First-principles data

Within r2SCAN, SrCdAsH in P4/nmm, no. 129 is found to have a formation energy per atom of -0.73 eV per atom.
Within PBE, RhPt₃Al₃Ge in R3, no. 146 is found to have a calculated bandgap of 0.00 eV.
Within r2SCAN, CaSn₃ in Pm3̄m, no. 221 is found to have a width of the hyperbolic energy window of 0.00 eV, a C* (CIE L*C*h) of 3, a CIE L* of 94, a colour coordinate a* of -1, a colour coordinate b* of 3 and a minimum ħω_p over polarizations of 5.16 eV.
Within r2SCAN, RbTi2N3 in P-3m1 (gap: HSE06, wavelength: 589, thickness: 500) is found to have a calculated Kane energy parameter of the lowest vertical band-to-band transition of 2.86 eV.
Within r2SCAN, Na₂HgPb in Cmcm, no. 63 is found to have a density ρ of 6.54 g/cm3, a decomposition energy ΔE_d (compound minus competing phases) of 24 meV atom⁻¹, an E_coh per atom of 1.60 eV per atom and a DOS at E_F of 0.22 per eV per atom.
Within r²SCAN, of the electrons alone, at long wavelengths, Rb₂Hf₂O₅ in C2/m, no. 12 is found to have a refraction index of 1.727 and a birefringence δ of 0.026.
YPt₅Al₂ in I4/mmm, no. 139 was studied in r2SCAN, where its average volume per atom equals 15.8 A^3/atom.
lead zirconate titanate 50/50 (Pb₂ZrTiO₆) in Cm, no. 8 was studied in r²SCAN+rVV10, where its density ρ equals 7.92 g/cm3, its decomposition energy ΔE_d (compound minus competing phases) equals 26 meV atom⁻¹ and its E_coh per atom equals 6.09 eV per atom.
KLa₂CuTeS₃ in Cmcm, no. 63 was studied in PBEsol, where its average volume per atom equals 27.5 A^3/atom.
CaPdCu₂Zn₂ in Amm2, no. 38 was studied in r2SCAN, where its average volume per atom equals 16.2 A^3/atom.
Within HSE06, copper(I) borate (Cu₃BO₃) in R32, no. 155 is found to have a net magnetization of 0.00 μ_B/atom.
Within r2SCAN, LuSiB₃O₈ in P2₁/c, no. 14 is found to have an average volume per atom of 9.3 A^3/atom.